Computed values

[GFN1-xTB (tight binding)] SnGe (#194): energy difference ΔE with respect to the I-4m2 phase = -16.80 meV per atom
[LAK] SiSn (F-43m): energy difference ΔE with respect to the I-4m2 phase = -510.9 meV per atom
[PET-OMAD-S (machine-learned potential)] wurtzite SiGe (P63mc): energy difference ΔE with respect to the I-4m2 phase = -200.8 meV per atom